Calculated properties

| compound | system | method | remark | result |
|---|---|---|---|---|
| Ru(0001) (clean surface) | reaction HfCp(NMe2)3 → C11H22HfN3* + H* (by C-H scission; HfCp(NMe2)3 = (cyclopentadienyl)tris(dimethylamido)hafnium) at a full inhibitor layer of aniline (bound by aniline → C6H6N* + ½ H2; 1.9 per nm²), 1.57 nm² slab cell, gas phase at 10 Pa | transition-state theory on rev-vdW-DF2//r2SCAN+rVV10 | not checked against measurements; assumes that the H is carried off; with estimated vibrations | log10 of the net rate per site in s⁻¹, ignoring competing reactions (150 °C) -2.5; log10 of the net rate per site in s⁻¹, ignoring competing reactions (250 °C) -3.4; log10 of the net rate per site in s⁻¹, ignoring competing reactions (350 °C) -3.9 |
| α-cristobalite SiO2(101) with 4.9 single silanols per nm² | reaction aniline → NHPh* + H* (by N-H scission, opening one of the surface's Si-O bonds), 1.63 nm² cell, gas at 10 Pa | transition-state theory on r2SCAN+rVV10 | this method missed its lab check on sticking probabilities; the product can fall back, so it assumes a further step that takes 1 s; with estimated vibrations | log10 of the net rate per site in s⁻¹, ignoring competing reactions (150 °C) -22.4; log10 of the net rate per site in s⁻¹, ignoring competing reactions (250 °C) -20.9; log10 of the net rate per site in s⁻¹, ignoring competing reactions (350 °C) -19.9; log10 of the net rate per site in s⁻¹, ignoring competing reactions (450 °C) -19.1 |
| W(110) (clean surface) | reaction [C3H7O]* + HfCp(NMe2)3 → NMe2* + [C3H7O]Hf(C5H5)(NMe2)2 (HfCp(NMe2)3 = (cyclopentadienyl)tris(dimethylamido)hafnium) at a full inhibitor layer of isopropanol (bound by iPrOH → C3H7O* + ½ H2; 4.0 per nm²), less one molecule per cell,, 1.48 nm² slab cell, gas phase at 10 Pa | transition-state theory on r2SCAN+rVV10 | not checked against measurements; from a constrained structure, not a true saddle; the top may be a constrained point on the way into the layer; with estimated vibrations | log10 of the net rate per site in s⁻¹, ignoring competing reactions (150 °C) -8.9; log10 of the net rate per site in s⁻¹, ignoring competing reactions (250 °C) -8.5; log10 of the net rate per site in s⁻¹, ignoring competing reactions (350 °C) -8.3 |
| a-Si3N4 surface bearing 4.3 NH2 groups and 4.3 NH groups per nm² | reaction [C5H9O2]* + Hf(NMe2)4 → NMe2* + [C5H9O2]Hf(NMe2)3 (Hf(NMe2)4 = tetrakis(dimethylamido)hafnium) at a full inhibitor layer of pivalic acid (bound by tBuCOOH + NH2* → C5H9O2* + NH3; 3.4 per nm²), 1.16 nm² slab cell, gas phase at 10 Pa | transition-state theory on HSE06-D3(BJ)//r2SCAN+rVV10 | not checked against measurements; from a constrained structure, not a true saddle; its edge-sharing tetrahedra may be unusually reactive; one patch of a glass that a learned potential made; other bonds change too; the final products' energy is unknown; the slab has a lower form; with estimated vibrations | log10 of the net rate per site in s⁻¹, ignoring competing reactions (150 °C) -74.1; log10 of the net rate per site in s⁻¹, ignoring competing reactions (250 °C) -61.2; log10 of the net rate per site in s⁻¹, ignoring competing reactions (350 °C) -52.4 |